Calculated properties

## monoclinic HfO2 (P21/c), F on O's site next to a vacancy of Hf, charge -3, on the O site with 3 Hf at 2.04 to 2.14 Å, atom: F with 2 Hf at 2.06 to 2.16 Å and 2 O at 2.49 to 2.67 Å, part of the defect
HSE06 ΔSCF on r²SCAN geometries results
remark: such values missed their lab check, which had only other elements
F 1s core-level shift with respect to F_O in the +1 charge state: -2.01 eV

## a-HfSiO4, reaction Hf-O + H2O → Hf-OH + H-O of one molecule with one Hf-O bond, at one 1.87 Å bond picked for a low product, with the attacked Hf bonded to 6 O, and the leaving O to 2 Hf at an angle of 149° to the bond, in the product
r²SCAN+rVV10 results
remark: a learned potential made the glass; other bonds change too; the molecule splits at another bond first; the attacked bond doesn't fully break
Hf···O separation of the attacked centre and the leaving atom: 2.11 Å
Hf–O_mol distance at the attacked Hf: 1.99 Å
distance of the transferred hydrogen atom from the molecule's oxygen atom: 3.47 Å
distance between the leaving O and the transferred H: 0.97 Å

## bare Cu(111) surface, F atom (bonded to Ge) of intact adsorbed GeF4, coverage 1.14 × 10¹⁴ cm⁻²
r²SCAN+rVV10 results
remark: at best metastable, as a reacted form is lower
F–Ge bond length: 1.71 Å
height relative to the topmost heavy atom of the surface before adsorption: 3.8 Å

## rhombohedral MoS2, B interstitial (B(i))
DFT-HSE06 results
remark: a lower state may be missing; a charge may not be stable; this method missed its lab check
E(0/+1) - E_VBM: 0.48 eV
E_CBM - E(0/+1): 0.85 eV
E(-1/0) - E_VBM: 0.57 eV
E_CBM - E(-1/0): 0.77 eV